Simulation summary

Calculations on GeC3O8 [No. 5] with GGA-PBEsol yield a bulk modulus of 91 GPa. Calculations on rock-salt InN [Fm-3m] with GGA-PBE yield a bulk modulus of 155 GPa. When InN (Fm-3m) is measured, the bulk modulus is 163 GPa (rock-salt, high-pressure phase, zero-pressure value, energy-dispersive XRD). Calculations on Sr2TiMoS6 [I4/m] with MACE-MPA-0 (machine-learned potential) yield a bulk modulus of 72 GPa. With MACE-MPA-0 (machine-learned potential), we obtain for BaPbNb2O6 [Fm-3m] a bulk modulus of 167 GPa.